Computed values

hydrogen-terminated silicon (100)-(2×1) with one hydrogen atom at each end of every dimer, band of the bend of CH bonded to two C (mixed with the C-C stretch of CH bonded to two C; the 3rd highest in wavenumber of 7 such; 2 modes per cell) at the reacting site after the step Si-H* + CoCp2 → Si-C5H5* + CoH(C5H5), 1.2 nm² cell by r2SCAN+rVV10 (remark: the product may have lower forms) → harmonic frequency ω of the band's lowest-frequency mode 1101 1/cm, highest harmonic frequency in the band 1130 1/cm
bare Pt(111) surface, ordered monolayer of the phosphonic acid C10H6F17O3P (R-PO(OH)2 → RPO3* + H2, R = 1H,1H,2H,2H-perfluorodecyl), 3 molecules per nm², 1 per cell by rev-vdW-DF2 (remark: this kind of calculation missed its lab check) → ML thickness (top atom of uncoated substrate to top atom of film, leaving out H) 13.4 Å
B adatom on Ir(111) precovered with 21.3 B atoms per nm², 1.03 nm² cell by optB88-vdW//rev-vdW-DF2 (remark: the same calculation in rev-vdW-DF2 missed its lab check on clean surfaces; the search may have missed a lower arrangement of the layer) → ΔE$_{form}$ (ref. BH$_{3}$(g) and H$_{2}$(g)) -0.83 eV, shift in adsorption energy vs. the clean surface (positive if weaker) 0.48 eV
gaseous Hf(allyl)(NMe2)3, name: (allyl)tris(dimethylamido)hafnium by binary-encounter-Bethe (BEB) theory on G0W0 levels//ωB97X-D3(BJ) (remark: not checked against measurements) → total electron ionization (EI) cross-section maximum 40.6 Å², peak position of the electron-impact ionization cross section 71 eV
amorphous Ga-Zn mixed oxide with a molar Ga-to-Zn ratio of 5:1, Ga atom (neighbours O at 1.88, 1.95, 2.03 and 2.11 Å; H at 1.55 Å; nearest metal Ga at 3.03 Å; 1.55 Å from the defect) at interstitial H (charge -1; as H on metal; nearest metals Ga at 1.6 Å, Ga at 2.7 Å, Ga at 3.2 Å, Ga at 3.2 Å and Zn at 3.4 Å) by LAK on r2SCAN geometries (remark: such values missed their lab check; a learned potential made the glass; usually not the lowest form at this charge; includes a lasting rearrangement of the glass) → ⁷¹Ga C_Q -21.8 MHz, EFG tensor asymmetry 0.71
NiAl (CsCl structure) Σ3 (111)[1$\bar{1}$0] STGB containing Zn substituted for Al, 7.04 solute atoms per nm² by r2SCAN + Landauer transport (remark: this method missed its lab check on pure metals' clean boundaries; the solute hardly binds there; the solute's site lies off the boundary plane; may not be converged) → ΔRA relative to the clean boundary 0.186 fΩ m², resistance-area product 0.886 fΩ m², mean probability of electron backscattering at the interface 48.9 %, ballistic Landauer conductance per unit area 0.5516 ×10¹⁵ S/m²
Pbca ZrO$_{2}$ with 12.5% Al on the cation sublattice, charge-compensating vacancies on 3.12% of O sites and plane-by-plane dopant filling of adjacent cation planes perpendicular to the polar phase's b axis, stress-free, Zr28Al4O62 cell by r2SCAN+rVV10 → Al effective coordination number 5.1, average bond length l$_{av}$ of Al 1.898 Å, Zr effective coordination number 6.6, average bond length l$_{av}$ of Zr 2.139 Å, O effective coordination number 3.2, average bond length l$_{av}$ of O 2.099 Å
clean Mo(110) surface, band of the C-H stretch of CH3 bonded to In and Mo (the lower in wavenumber of 2 such; one mode per cell) at the reacting site after the step InMe3 → InMe2* + Me*, 1.1 nm² cell by r2SCAN+rVV10 (remark: such values missed their lab check in r2SCAN+rVV10; the product may have lower forms) → harm. freq. 2550 1/cm, anharmonic vibrational frequency in the Morse approximation 2418 1/cm, harmonic frequency of the deuterated isotopologue (D replacing H) 1859 1/cm
amorphous Ga-Zn mixed oxide with a molar Ga-to-Zn ratio of 2:1, O atom (neighbours Ga at 1.82 Å (which has 4 O), Ga at 1.88 Å (5 O), Zn at 1.97 Å (5 O); 2.64 Å from the defect) at an O vacancy holding one H (charge -1; as H on metal; the missing O was bonded to 2 Ga and 1 Zn; nearest metals Ga at 1.7 Å, Zn at 2.0 Å, Ga at 2.5 Å, Zn at 3.0 Å and Ga at 3.1 Å) by r2SCAN meta-GGA (remark: such values missed their lab check; a learned potential made the glass; metals trap two of the electrons) → C_Q (e²qQ/h) of ¹⁷O 5.59 MHz, EFG tensor asymmetry 0.32
a 4-atom Mg cluster on monolayer MoTe2, unreacted with the surface by HSE06+D3(BJ)//r2SCAN+rVV10 (remark: the same calculation in r2SCAN+rVV10 missed its lab check) → energy of the heaped or upright form relative to the flat-lying form -0.13 eV
outward diffusion of N at the Si-terminated NiSi2(111) surface, the most weakly bound atom of an adsorbed layer of 5.9 N atoms/nm² (3 per cell), with the others left on the surface, from its most stable site up to 2.58 Å deep to that on the surface by rev-vdW-DF2 + harmonic transition-state theory (remark: not checked against measurements; the layer reconstructs the surface, and other reconstructions may be lower; a whole plane shifted sideways, so it may depend on the slab's size; the saddle leads to a state with a displaced host atom) → log₁₀(k/s⁻¹) at 200 °C -1.8, log₁₀(k/s⁻¹) at 300 °C 0.8, log₁₀(k/s⁻¹) at 400 °C 2.6
α-cristobalite SiO2(101) with 4.9 single silanols per nm², band of the Si-O stretch of OH bonded to Si (the lower in wavenumber of 2 such; 2 modes per cell) at the reacting site after the step O-Ru(C5H5)(CO)2* + H2O → O-Ru(OH)(CO)2* + CpH (earlier: RuCpEt(CO)2 binds at O-H and loses Et as C2H6), 1.6 nm² cell by r2SCAN+rVV10 (remark: such values missed their lab check in r2SCAN+rVV10; the product may have lower forms) → harmonic frequency ω of the band's lowest-frequency mode 920 1/cm, highest harmonic frequency in the band 927 1/cm
polar Pca2₁ phase of ZrO$_{2}$ with 3.12 cat.% La and H on 1.56% of anion sites, stress-free, one quasi-random Zr31LaO63H cell, uniform polarization reversal through the tetragonal structure by r2SCAN meta-GGA (remark: not checked against measurements) → polarization switching barrier 42.6 meV per formula unit, end-point energy difference of the switching path (final minus initial) at fixed dopant arrangement 11.5 meV per formula unit, P$_{s}$ along c (ΔP/2) 48.8 μC/cm2
hexagonal La2O3 [P-3m1], Co on La's site, charge -2, spin 1, about C1 symmetry, nucleus: La with 7 O at 2.36 to 2.80 Å, 4.02 Å from the atom with the most spin, mean of 2 alike by r2SCAN on HSE06 geometries (remark: hardly checked against measurements for such a metal; the isotropic part lacks core polarization) → ¹³⁹La Fermi contact hyperfine coupling 5.16 MHz, b(¹³⁹La) (A∥ = a$_{iso}$ + 2b) 0.60 MHz
amorphous In-Ga-Zn oxide (In:Ga:Zn = 2:1:3), Zn atom (bonded to 4 O; 3.07 Å from the defect) at an O vacancy holding one H (charge +1; as H on metal; the missing O was bonded to 1 In, 1 Ga and 1 Zn; nearest metals Zn at 1.9 Å, In at 2.2 Å, In at 3.0 Å, Zn at 3.1 Å and Zn at 3.1 Å) by r2SCAN meta-GGA (remark: not checked against measurements; a learned potential made the glass; includes a lasting rearrangement of the glass; without the cell's charged background, about 0.2 eV higher per unit of positive charge; with the core hole its sign may differ) → initial-state Zn 1s binding energy relative to the average for zinc in the defect-free film -0.35 eV, initial-state Zn 1s core-level binding energy shift relative to the same atom in the defect-free structure -0.44 eV
monoclinic HfO$_{2}$, W–C defect pair (W$_{\mathrm{Hf}}$–C$_{\mathrm{O}}$), charge +2, on the O site with 3 Hf at 2.04 to 2.14 Å, atom: O with 1 C at 1.48 Å, 1 W at 2.14 Å and 2 Hf at 2.23 to 2.24 Å, 1.5 Å from the defect by HSE06 ΔSCF on r2SCAN geometries (remark: such values missed their lab check) → oxygen 1s core-electron binding energy minus its value at the same site in the defect-free lattice 2.71 eV, ΔE$_{B}$(O 1s) relative to the perfect-crystal O site average 2.45 eV